monoclinic MgZnGe$_{2}$O$_{4}$ in Pm, No. 6, Pm order with 42% unlike pairs by LDA (remark: doubtful: it includes the strain energy of another functional's geometry) → energy relative to the Pm order with 50% unlike pairs -108.2 meV/atom
orthorhombic HfTaN in Pmn2$_{1}$, No. 31, Pmn21 order with 42% unlike pairs by LAK (remark: doubtful: it includes the strain energy of another functional's geometry) → energy relative to the Pm order with 50% unlike pairs 9.166 meV/atom